Task: estimate the PBEsol on HSE06 geometries result for the C$_\text{Si}$–Sb$_\text{Si}$ complex in elemental silicon-I (charge 0, spin 1/2, about C3v symmetry, nucleus: Si with 3 Si at 2.34 Å and 1 Sb at 2.57 Å, 4.32 Å from the atom with the most spin, mean of 3 alike) (remark: the isotropic part lacks core polarization).
Answer: isotropic ²⁹Si hyperfine coupling a -5.71 MHz and axial ²⁹Si hyperfine coupling b (A∥ = a + 2b) -3.67 MHz